Computed values

Within r²SCAN+rVV10, NbMoTe4 (space group Pm) is found to have a K$_0$ of 40 GPa.